First-principles data

| crystal | space group | system | method | remark | vacuum work function [eV] | expt. |
|---|---|---|---|---|---|---|
| WPtNi(0 1 0) surface | Imm2, No. 44 | film thickness 5.6 Å | GGA-PBEsol | - | 4.97 | - |
| MoRu(11-20) surface | P-6m2, No. 187 | film thickness 5.5 Å | r²SCAN+SOC | - | 4.36 | - |
| IrPtSi2 | P21/m | (010) surface, 3.6 Å film | GGA-PBEsol | - | 4.73 | - |
| AlCu(11-20) surface | P-6m2, No. 187 | film thickness 8.3 Å | GGA-PBEsol | - | 4.15 | - |
| ScZrGa2Ge2(0 1 0) surface | Amm2, No. 38 | film thickness 3.9 Å | LDA | - | 4.00 | - |
| RuIrGe2(0 1 0) surface | Pmn2_1, No. 31 | film thickness 11.8 Å | GGA-PBEsol | - | 4.80 | - |
| PtNi2Cu2Al5 | P3m1 | (11-20) surface, 7.9 Å film | LDA | - | 4.77 | - |
| NiTeSe | P3m1 | (11-20) surface, 5.6 Å film | GGA-PBEsol | - | 4.94 | - |
| Cu3Au-type MnPt3(1 1 1) surface | - | film thickness 9.1 Å | GGA-PBE | - | 5.18 | - |
| FeRu(1 1 0) surface | P4/mmm, No. 123 | film thickness 3.6 Å | GGA-PBE | doubtful | 4.44 | - |
| PtGe2 | - | (010) surface slab, roughly 12 Å in thickness, outermost Ge sites occupied by Pb | GGA-PBE | - | 3.92 | - |
| PbGe(1 1 0) surface | F-43m, No. 216 | film thickness 6.8 Å | r²SCAN | - | 4.74 | - |
| ZrTiSe3Te | Pm | sheet, 5 layers | LDA | doubtful | 5.31 | - |
| GeBiAsSe4 | - | sheet | GGA-PBE | doubtful | 4.94 | - |
| δ′-Ti2N(0 0 1) surface | I4_1/amd, No. 141 | film thickness 4.4 Å | LDA | - | 3.60 | - |
| HfTaN2(11-20) surface | P-6m2, No. 187 | film thickness 4.5 Å | LDA | - | 3.71 | - |
| Fe3Ni2 | Immm | (001) surface, 6.7 Å film | GGA-PBE | - | 4.45 | - |
| Al3Zn(1 1 1) surface | Pm-3m, No. 221 | film thickness 7.0 Å | LDA | - | 4.28 | - |
| α-Na2MgPb(10-10) surface | - | film thickness 17.8 Å | TPSS | - | 3.31 | - |
| VZn3(1 1 1) surface | Pm-3m, No. 221 | film thickness 4.3 Å | AM05 | - | 3.63 | - |
| TaNbAsP | Imm2 | (100) surface, 10.0 Å film | GGA-PBE | - | 4.66 | - |
| Ti | - | (10-10) surface slab, thickness ≈ 13 Å | GGA-PBE | - | 3.63 | - |
| B1 CdS(1 1 0) surface | - | film thickness 17.2 Å | GGA-PBE | - | 4.99 | CdS (P63mc): work function 5.01 eV |
| ordered Hf0.5Zr0.5S2 | - | Ta_Hf defect in a sheet, doped with 16.7% tantalum | r²SCAN | - | 5.26 | - |